First-principles data

C8H2Cl4O4 (C2/m) by HSE06+D3 => theoretical band gap 4.60 eV
Zr3TiSe8 (R-3m), at 1 GPa by HSEsol => theoretical band gap 0.42 eV
Li3AgLu4Se8 (P-3m1) by HSE06 => theoretical band gap 2.22 eV
C4H5N3S (P-1) by SOGGA11 => theoretical band gap 3.86 eV